DFT results

Compound	Symmetry	Theory	Calculated band gap [eV]
cesium calcium indium bromide CsCa$_{2}$InBr$_{6}$	R3	HSE	4.42
lithium scandium sulfide LiScS$_{2}$	I-42d	HSE	3.74
actinium bismuth telluride Ac$_{3}$BiTe$_{6}$	R-3c	HSE	1.39
PaO2I	Cmcm	HSE	2.72
Ca3Sn	Pm-3m	r²SCAN	0.00
KSbF6	Fm-3m	GW (G0W0 from r2SCAN)	11.52
Lu$_{2}$O$_{2}$Se	P-3m1	HSE	3.07
LuSF	P6$_{3}$/mmc	r2SCAN+rVV10	2.88
SrLaZnInSe$_{5}$	Cmc2$_{1}$	HSE	1.24
rubidium uranium beryllium arsenide RbUBe$_{4}$As$_{4}$	P4/mmm	r²SCAN	0.00
niobium nickel germanide NbNiGe	Pnma	r²SCAN	0.00
lithium silver iodide LiAg$_{2}$I$_{3}$	Cmme	HSE	3.00